| Crystal | Space group | Case | Method | Remark | Result |
|---|---|---|---|---|---|
| C28H10F8S4 | P21/c | - | HSE06+D3 | doubtful | hole eff. mass (directional harmonic avg.) 2.020 mₑ |
| LuOH | F-43m | - | PBEsol+D3(BJ) | - | hole eff. mass (directional harmonic avg.) 1.632 mₑ; G_Hill 84.30 GPa; Hill-averaged Young's modulus 213.3 GPa; single-crystal elastic constant C11 276.7 GPa; single-crystal elastic constant C12 88.77 GPa |
| Al5As3Se3 | #25 | at 2 GPa | SCAN+rVV10 | - | hole eff. mass (directional harmonic avg.) 0.910 mₑ |
| SnSi3O8 | #5 | - | r2SCAN meta-GGA | doubtful | hole eff. mass (directional harmonic avg.) 4.028 mₑ |
| Sc2CF2 | #166 | - | TASK | doubtful | hole eff. mass (directional harmonic avg.) 1.156 mₑ |
| CdF2 | Pnma | - | GGA-PBEsol | doubtful | hole eff. mass (directional harmonic avg.) 5.234 mₑ |
| C3H12AlN | #160 | - | HISS | doubtful | hole eff. mass (directional harmonic avg.) 3.695 mₑ |
| Mg4HgPbSe4Te2 | #8 | -1.5% biaxial strain in the (010) plane | GGA-PBEsol | - | hole eff. mass (directional harmonic avg.) 1.146 mₑ; E(ε) − E(0) 1.408 meV atom⁻¹; mean in-plane normal stress in the tension-positive convention -0.464 GPa |
| LiZn2ScO4 (lithium zinc scandium oxide) | #121 | - | GGA-PBEsol | - | hole eff. mass (directional harmonic avg.) 2.816 mₑ; G_Hill 32.32 GPa; Hill-averaged Young's modulus 88.15 GPa; single-crystal elastic constant C11 123.9 GPa; single-crystal elastic constant C12 98.51 GPa |
| Sn6H16O4P2 | #2 | +1.5% biaxial strain in the (100) plane | optB88-vdW | - | hole eff. mass (directional harmonic avg.) 1.401 mₑ |
| Li3N | P6/mmm | +2.4% biaxial strain in the (0001) plane | GGA-PBEsol | - | hole eff. mass (directional harmonic avg.) 1.350 mₑ; E(ε) − E(0) 4.834 meV atom⁻¹; mean in-plane normal stress in the tension-positive convention 3.368 GPa |
| NaAlS2 (sodium aluminum sulfide) | #166 | - | mBJ | doubtful | hole eff. mass (directional harmonic avg.) 0.902 mₑ |
| C6H6N2O2S | #2 | - | r²SCAN+D3(BJ) | doubtful | hole eff. mass (directional harmonic avg.) 5.884 mₑ |
| CdSn3O4 (cadmium tin oxide) | #107 | - | r2SCAN meta-GGA | - | hole eff. mass (directional harmonic avg.) 0.661 mₑ |
| NbS2H | #160 | - | rMS-RPBEl | - | hole eff. mass (directional harmonic avg.) 0.961 mₑ |
| MgPb3Se2Te2 | #160 | -1% biaxial strain in the (10-10) plane | r2SCAN meta-GGA | - | hole eff. mass (directional harmonic avg.) 0.172 mₑ; E(ε) − E(0) 1.467 meV atom⁻¹; mean in-plane normal stress in the tension-positive convention -0.769 GPa |